First-principles data

Within ωB97M(2)//PBE0-D3(BJ), the gas-phase reaction CdMe2 + HF → CdMeF + CH4 (remark: not checked against measurements; the barrier from the reactants' complex may be much higher) is found to have a H_TS − ΣH(separated reactants) at 298 K, one step of 39.9 kJ/mol.